DFT results

formula	space group	case	method	result
monoclinic SrTlClBr2	P2_1/m, no. 11	-	PBEsol	bulk modulus 18 GPa
trigonal LiSrZnF6	P312, no. 149	(0001) biaxial strain, ε = -0.75%	MACE-MPA-0 (machine-learned potential)	lowest optical phonon at the zone centre (negative if imaginary) 84.67 cm⁻¹